formula; symmetry; system; theory; remark; result
CaPtSn; P4/nmm, tetragonal; -; GGA-PBEsol; -; density of states within about 0.2 eV of the Fermi level 0.583 states/eV per atom
Al5N2P3; R3m, rhombohedral; -; GGA-PBEsol; -; bulk modulus 107 GPa
ordered Hg0.5Zn0.5S; I-42d, tetragonal; under 4.5 GPa pressure; r²SCAN; -; volume 21.2 Å³ per atom
Mo3B4; Immm, orthorhombic; -; r²SCAN+D3(BJ)-ATM; -; formation energy -0.45 eV per atom
Sc6Sn2N; Fm-3m, cubic; -; GGA-PBEsol; -; "lowest optical phonon at the zone centre (negative if imaginary) 104.4 cm⁻¹; electron-phonon coupling constant λ 0.441; electrons' mean free path at 300 K 2.706 nm"
Nb2CrMn; Fm-3m, cubic; -; DFT-LDA; without LO-TO splitting; highest zone-center phonon frequency 271 cm⁻¹
YNbO4; P2/c; -; SevenNet-l3i5+D3(BJ) (machine-learned potential); -; formation energy -3.13 eV per atom
Li3MgSc4Pt4; P-1, triclinic; -; GGA-PBEsol; -; "density of states within about 0.4 eV of the Fermi level 0.608 states/eV per atom; shear modulus (Hill average) 35.07 GPa; Young's modulus (Hill average) 94.00 GPa; highest zone-centre vibration of the computed cell 499.3 cm⁻¹; energy of mixing from MgScPt and LiScPt in the Cmcm structure 1.827 meV/atom; Poisson's ratio (Hill average) 0.340"